crystal  symmetry  system  functional  remark  a_iso(⁶⁷Zn) [MHz]  b(⁶⁷Zn) (hyperfine convention A∥ = a + 2b) [MHz]
α-Al2O3  R-3c  C on Al's site next to Zn on Al's site, charge +1, spin 1/2, about C1 symmetry, nucleus: Zn with 5 O at 1.93 to 2.14 Å, part of the defect, 1.94 Å from the atom with the most spin  DD-PBE0 on HSE06 geometries  the isotropic part lacks core polarization  -16.9  2.51
wurtzite ZnO  P63mc  Ag on Zn's site next to Si on Zn's site, charge +2, spin 1/2, about C1 symmetry, nucleus: Zn with 4 O at 1.96 to 1.98 Å, 3.1 Å from the atom with the most spin  r²SCAN on HSE06 geometries  the isotropic part lacks core polarization  -8.20  -1.82